Simulation summary

* a Si dangling bond (backed by three Si) with added O near the interface of HfO2 on Si(001), 0.7 Å into the Si from interface 2, the lower (001) face of Si against HfO2: HSE06 (remark: one site in one model; shallow levels aren't counted; a lower structure may be missing; the passivant also bonds to other atoms) stable defect charge state q from VBM to CBM of Si -1 e